First-principles data

formula & symmetry & method & result \\
\hline
Sr2Ir3PdAs4 & P-4m2 & r2SCAN meta-GGA & electrons per atom (filled shells, Ir 5d) 8.1; band centre from the Fermi level (filled shells, Ir 5d) -2.95 eV; electrons per atom (filled shells, Pd 4d) 9.3; band centre from the Fermi level (filled shells, Pd 4d) -3.45 eV; electrons per atom (filled shells, As 4s) 1.7; band centre from the Fermi level (filled shells, As 4s) -11.98 eV \\
MnWO3 & R-3 & r2SCAN+U shifted to the HSE06 gap & refractive index at long wavelengths 2.52; electronic permittivity 6.36; refractive index at 589 nm 2.06; birefringence at long wavelengths 0.294; birefringence at 589 nm 0.371; onset of direct absorption at 1 per μm 0.98 eV \\
GdY3V4O16 & #21 & HSE06 hybrid DFT & calculated band gap 4.48 eV \\
PaSeSBr & #156 & r2SCAN+rVV10 & volume 29.2 Å³ per atom \\
LaIrSi & P4/nmm & r2SCAN meta-GGA & electron density of states mass 2.6 m_e; effective density of conduction states at 300 K 1.1e+20 per cm³; distance to the next conduction band 0.00 eV; hole mass 0.90 m_e; hole density of states mass 3.1 m_e; effective density of valence states at 300 K 1.4e+20 per cm³ \\
BaSrIn2 & #225 & r2SCAN meta-GGA & mean Bader charge (Ba) 1.08 e; mean Bader charge (Sr) 1.30 e; mean Bader charge (In) -1.19 e \\
Ag3PaF8 & #139 & HSE06 hybrid DFT & calculated least direct gap 4.10 eV; calculated band gap with spin-orbit coupling 3.81 eV; calculated least direct gap with spin-orbit coupling 3.85 eV \\
Sc3NiCu2 & #65 & r2SCAN meta-GGA & states at the Fermi level per eV per atom of its element (Sc 3d) 0.65; states at the Fermi level per eV per atom of its element (Ni 3d) 0.36; states at the Fermi level per eV per atom of its element (Cu 3d) 0.10 \\